First-principles data

PBEsol predicts that Ar at the Σ7 (321)[-111] symmetric tilt grain boundary in bcc Mo (one solute atom per 0.93 nm²) (remark: the same calculation in r2SCAN missed its lab check) has a segregation energy from a substitutional site in bulk Mo (negative if bound) (most stable site) of -1.76 eV.